Simulation summary

formula & symmetry & case & theory & remark & substitutional energy [eV] \\
\hline
thortveitite-type indium germanate & #12 & Se$_{\mathrm{In}}$ defect, 1 in 6 & r2SCAN & doubtful: this method may have relaxed the cell to another structure than the given one & 6.64 \\
W (tungsten) & - & Ce$_{\mathrm{W}}$ defect, 1 in 32 & MACE-MPA-0 (machine-learned potential) & - & 2.63 \\
Ni5Al3 & Cmmm & Pt substituting for Ni (next to 6 Al and 7 Ni), 1 in 20 & PBEsol & - & -0.57 \\
pilsenite (Bi4Te3) & R-3m & Pt substituting for Bi (6-fold site), 1 in 16 & AM05 & - & 0.79 \\